First-principles data

| crystal | symmetry | system | theory | remark | result |
|---|---|---|---|---|---|
| TiAl | P4/mmm | Cl migration by the interstitial mechanism, in the fastest direction, along [001] | r2SCAN+rVV10 + harmonic transition-state theory on rescaled r2SCAN geometries and vibrations | not checked against measurements; run without spin, though r2SCAN would give the crystal moments; most of the impurity would be trapped at vacancies, so a measured diffusivity would be lower | base-10 logarithm of the diffusivity D (m²/s) at 100 °C -28.8; base-10 logarithm of the diffusivity D (m²/s) at 400 °C -18.4; base-10 logarithm of the diffusivity D (m²/s) at 800 °C -13.7; diffusion activation energy Q (from the slope of the Arrhenius plot at 400 °C) 1.71 eV; log10 D_0 (D_0 in m²/s, T = 400 °C) -5.6 |
| wz-AlN:Ca,Hf with 8.33% Ca and 8.33% Hf as percentages of all cation sites | - | +2% biaxially strained (0001) film, disorder represented by a single Al40Ca4Hf4N48 SQS, concerted polarization flip through the flat-layered hexagonal structure | r2SCAN+rVV10 | this method missed its lab check; real films switch at far lower fields | E_c (intrinsic, max. path slope, forward) 23.4 MV/cm; intrinsic E_c from the steepest slope of the path (backward) 22.5 MV/cm |
| amorphous InZnO_x (In/Zn = 1/3) | - | O atom (bonded to 1 In and 3 Zn; 3.39 Å from the defect) at interstitial H (charge -1; as a hydroxyl; nearest metals Zn at 2.4 Å, Zn at 2.4 Å, Zn at 2.7 Å, Zn at 2.8 Å and Zn at 2.9 Å) | HSE06 on r2SCAN geometries | such values missed their lab check; a learned potential made the glass; it may ionize in a larger cell; metals trap two of the electrons, and in HSE06 such forms are almost never as stable as charge +1; includes a lasting rearrangement of the glass | oxygen-17 quadrupolar coupling C_Q -2.26 MHz |
| amorphous Al2O3 on amorphous InGaZnO4 | - | added Cl atom (bonded to 3 Al at 2.26 to 2.44 Å; 5.2 Å into the amorphous Al2O3 from the interface) at an O vacancy with added Cl (charge +1; 5.2 Å into the amorphous Al2O3 from the interface) in a stack | PBEsol ΔSCF on HSE06 geometries | atoms' shifts narrowly missed their lab check; one small model of the interface | core-level Cl 2p3/2 binding energy (on a scale that puts the mean O 1s line of the amorphous Al2O3 at 531 eV, calibrated to one measured line of each element) 200.32 eV |